Task: estimate the DFT (r2SCAN) result for Hg on Ga's site in InGaZnO4 [P2/m] (with its cations ordered, in its lowest form at each charge) (remark: not checked against measurements).
Answer: lowest of the three principal elastic dipole components, charge -1, Fermi level pinned to the VBM (positive = lattice dilation) 10.8 eV, elastic dipole P_mid (intermediate eigenvalue, positive for outward expansion of the crystal), charge -1, EF = VBM 13.9 eV and largest principal value of the elastic dipole tensor in charge state -1 with the Fermi level at the VBM (positive for lattice expansion) 16.8 eV

Q: What does optB88-vdW//r²SCAN+rVV10 give for the reaction N-H* + Ru(dmpd)2 → N-Ru(dmpd)* + Hdmpd (Ru(dmpd)2 = bis(2,4-dimethylpentadienyl)ruthenium) on β-Si3N4(0001) with 6.0 OH and 6.0 NH per nm² (1.50 nm² cell) (remark: r2SCAN+rVV10 missed its lab check on barriers; a higher saddle may lie on the way; the slab has a lower form)?
A: The activation energy from the adsorbed state is 2.13 eV and the ΔE‡ relative to the separated reactants is 1.10 eV.

Task: estimate the rev-vdW-DF2 result for monolayer 2H-WSe2:V (free-standing), V on the W site with an adjacent vacancy of Se (remark: a carrier spreads over the cell; not checked against measurements).
Answer: formation energy when neutral (from bcc V, bcc W and solid Se) 2.48 eV

Q: What does harmonic transition-state theory on r²SCAN+rVV10//rev-vdW-DF2 give for the reaction SiH3CH2CHCH2* → CH2CHCH2* + SiH3* on Si-terminated NiSi2(111) (remark: the same calculation in rev-vdW-DF2 missed its lab check on barriers)?
A: The log10 of the rate constant of the forward reaction in s⁻¹ at 200 °C is 1.1, the log10 of the rate constant of the forward reaction in s⁻¹ at 300 °C is 3.2, the log10 of the rate constant of the forward reaction in s⁻¹ at 400 °C is 4.7, the log10 of the reverse rate coefficient in s⁻¹ per surface site at 300 °C, for unit coverages of the reacting species is -1.3 and the base-10 logarithm of the reactive sticking coefficient at 300 °C is -4.8.

Q: What does ωB97M-V//ωB97X-D3(BJ) give for the reactant complex of the gas-phase protolysis ScCl3 + CH3CH(CH3)OH → Sc(CH3CH(CH3)O)Cl2 + HCl (singlet) (remark: not checked against measurements)?
A: The enthalpy relative to the separated reactants at 298 K is -152.2 kJ mol⁻¹.

Q: What does r²SCAN+rVV10 give for a Pca2_1 HfO2 (001) slab in vacuum (6 cation layers) (polar c axis, 1 H2O adsorbed on each surface per 26 Å² cell, surfaces labeled by the as-cut polarization) (remark: not checked against measurements; the film left that phase as it relaxed, and what it became depends on the search; sensitive to the arrangement of H)?
A: The difference in vacuum energy level, positively poled face minus negatively poled face is 0.00 eV.

Q: What does HSE06 ΔSCF on r²SCAN geometries give for the B_C–B_C center in diamond (carbon) (charge 0, atom: C with 1 B at 1.53 Å and 3 C at 1.53 to 1.57 Å, 1.5 Å from the defect) (remark: such values missed their lab check)?
A: The C 1s core-level shift relative to the perfect crystal is -0.91 eV.

Task: estimate the ωB97M-V//ωB97X-D3(BJ) result for gaseous Mo(CO)4(N2) (name: tetracarbonyl(dinitrogen)molybdenum) (remark: not checked against measurements; far from the other functionals).
Answer: adiabatic ionization energy (AIE) 7.65 eV

Task: estimate the r²SCAN+rVV10 result for a C atom (in C4H12NSi; bonded to 3 H and Si; one of 2 alike) of reacted SiMe3(NMe2) (split into C4H12NSi (on Ga and N) and CH3 (on Ga)) on clean (10-10) surface of GaN (surface coverage 1.01 nm⁻²) (remark: other products may be lower).
Answer: d(C–H) 1.09 angstrom, d(C–Si) 1.86 angstrom and height z (z = 0 at the top heavy atom of the adsorbate-free surface) 2.8 angstrom

Q: What does r²SCAN with half a core hole give for an O atom (neighbours Zn at 1.93 Å (which has 4 O), Zn at 1.95 Å (4 O), Zn at 1.99 Å (4 O), Zn at 2.03 Å (3 O); 2.96 Å from the defect) at an O vacancy (charge 0; the missing O was bonded to 1 In, 1 Ga and 1 Zn; nearest metals In at 1.1 Å, Zn at 1.8 Å, Ga at 2.9 Å, Zn at 3.1 Å and Zn at 3.3 Å) in amorphous In-Ga-Zn oxide (In:Ga:Zn = 1:1:4) (remark: such values missed their lab check; a learned potential made the glass)?
A: The O K-edge XAS onset shift vs. the same atom in the defect-free structure is -0.38 eV and the O K-edge NEXAFS centroid shift referenced to the same atom without the defect is -0.11 eV.

Q: What does r²SCAN+rVV10 give for perovskite-type PrAlO3 (R-3c, cell relaxed at zero pressure, pseudocubic frame with a ≤ b ≤ c) (remark: this method missed its lab check)?
A: The frequency of the soft mode polarized along a is 166 cm-1, the b-axis soft-mode frequency is 166 cm-1, the soft phonon frequency for polarization along c is 166 cm-1, the fraction of the a-axis ionic permittivity due to the soft mode is 0.34, the Δε_soft/ε_ion along b is 0.34 and the soft-mode fraction of the ionic dielectric tensor component ε_ion,cc is 0.34.

Q: What does rev-vdW-DF2 + harmonic transition-state theory give for inward C diffusion at W(110) (1.8 C atoms/nm², from the lowest-energy site within 2.15 Å below the surface to the lowest-energy site at a depth of 2.15–4.3 Å)?
A: The common logarithm of the first-order rate constant (s⁻¹) at 200 °C is -13.5, the common logarithm of the first-order rate constant (s⁻¹) at 300 °C is -8.9 and the common logarithm of the first-order rate constant (s⁻¹) at 400 °C is -5.6.

Q: What does PBEsol + transition-state theory with r²SCAN vibrations give for nickel monosilicide [Pnma] (exactly stoichiometric) (remark: the same calculation in r2SCAN missed its lab check on diffusion in compounds; a lower path may exist)?
A: The Ea(Df.u., ∥ a, 300 °C) for net transport of whole formula units, non-tracer is 3.34 eV, the lg(D∥a/(cm²/s)) for net, non-tracer transport of complete formula units, T = 100 °C is -45.5, the lg(D∥a/(cm²/s)) for net, non-tracer transport of complete formula units, T = 300 °C is -29.7 and the lg(D∥a/(cm²/s)) for net, non-tracer transport of complete formula units, T = 400 °C is -25.3.

Q: What does PBEsol + Kubo-Greenwood give for random vacancies on the Al sublattice of HfAl [Cmcm] (c = 6.2/100 per lattice site, or 12% relative to Al sites only, static ions, directional average) (remark: not checked against measurements)?
A: The residual resistivity ρ0 is 99.9 μΩ-cm and the residual resistivity per unit defect concentration is 16 μΩ cm per % of sites.

Task: estimate the DFT-PBEsol result for YCu4Al8 [I4/mmm] (r2SCAN structure).
Answer: mean Fermi velocity vF 6.91 ×10⁵ m/s

Task: estimate the PBE0-D3(BJ)//ωB97X-D3(BJ) result for gaseous InF2(NH2) (name: amidodifluoroindium) (remark: not checked against measurements).
Answer: vertical ionization energy 10.64 eV, adiabatic ionization energy (AIE) 9.70 eV, EA_v 0.71 eV, AEA 1.66 eV and VDE (anion) 2.86 eV